Simulation summary

## Ru(0001) surface with a monolayer of hydrogen adsorbed at fcc hollow sites, N atom (in a molecule with no bond to the surface; bonded to N and C) of intact adsorbed benzotriazole, coverage 0.99 per nm²
r²SCAN ΔSCF on r²SCAN+rVV10 geometries results
remark: not checked against measurements
initial-state part of the N 1s shift (relative to N bonded to N and C in gaseous benzotriazole, after adding the adsorbate-free surface's work function): 0.45 eV

## non-crystalline SiO<sub>2</sub> carrying 4.1 Si-CH<sub>3</sub> terminations per nm² of surface, N atom (in NO; bonded to O, and to C of the surface) of reacted NO (turned into CH3NO (with CH3 from the slab, on Si)), coverage 0.69 per nm²
r²SCAN ΔSCF on r²SCAN+rVV10 geometries results
remark: not checked against measurements; one small patch, and a learned potential made the glass; other products may be lower; about the mean of a spin-split line
N 1s initial-state shift vs. N bound to 3 H in NH<sub>3</sub>(g): 2.26 eV

## clean TiN(100), surface N atom (bonded to 5 Ti, and to Mo of the adsorbate; level with the adsorbate-free surface's top heavy atom) beside intact adsorbed MoOCl4, coverage 0.86 per nm²
r²SCAN ΔSCF on r²SCAN+rVV10 geometries results
remark: its lab check passed, but had no case like this; partly dissociated, with a bond stretched by over 18%; may be in another magnetic state
initial-state contribution to the N 1s core-level shift relative to the substrate peak: 0.25 eV

## AlN(10-10) with coadsorbed NH<sub>2</sub> and H, one on each first-layer Al and N atom, respectively, surface N atom (bonded to 2 H, and to W of the adsorbate; 2.7 Å above the adsorbate-free surface's top heavy atom) beside reacted WF6 (split into F5H2NW (with NH2 from the slab, on N) and F (on Al)), coverage 1.08 per nm²
r²SCAN ΔSCF on r²SCAN+rVV10 geometries results
remark: its lab check passed, but had no case like this; other products may be lower
initial-state contribution to the N 1s core-level shift relative to the substrate peak: 1.31 eV